Q: What does G0W0 with spin-orbit coupling give for MgHg3Se4 [P-43m, cubic]?
A: The theoretical energy band gap is 0.59 eV.

Task: estimate the PBE0 result for TlBiF4 [P2_1/m, monoclinic].
Answer: theoretical energy band gap 5.59 eV

Q: What does r²SCAN give for Li3MgNi4O8 [R-3m]?
A: The theoretical energy band gap is 0.00 eV.

Task: estimate the HSE06 result for Ag2HgSnTeSe3 [P1].
Answer: theoretical energy band gap 0.52 eV

Task: estimate the HSE06 result for CuAu-ordered InAlAs2.
Answer: theoretical energy band gap 1.46 eV

Task: estimate the r²SCAN+rVV10 result for Hg4Se3S [Pmn2_1, orthorhombic].
Answer: theoretical energy band gap 0.00 eV

Q: What does an optimally tuned hybrid with spin-orbit coupling give for InAlTe3 [Cc]?
A: The theoretical energy band gap is 1.72 eV.

Task: estimate the r²SCAN result for Sm2Tc3Si4 [P21/c] (remark: 4f levels left out).
Answer: theoretical energy band gap 0.00 eV

Task: estimate the HSE06 result for Sr3UN4 [Fmm2, orthorhombic].
Answer: theoretical energy band gap 2.46 eV

Task: estimate the HSEsol result for PbZrO4 [I41/a].
Answer: theoretical energy band gap 3.25 eV

Q: What does HSE06 give for Ca2Ru3O8 [C2/m, monoclinic]?
A: The theoretical energy band gap is 1.77 eV.

Q: What does r²SCAN+rVV10 give for CaGaP [Pnma]?
A: The theoretical energy band gap is 0.00 eV.